Simulation summary

Q: What does DFT-r2SCAN give for Pd₁₄CuAs (Amm2, orthorhombic)?
A: The electrons per atom (filled shells, Pd 4d) is 9.3, the band centre from the Fermi level (filled shells, Pd 4d) is -2.53 eV, the electrons per atom (filled shells, Cu 3d) is 9.8, the band centre from the Fermi level (filled shells, Cu 3d) is -2.06 eV, the electrons per atom (filled shells, As 4s) is 1.6 and the band centre from the Fermi level (filled shells, As 4s) is -11.81 eV.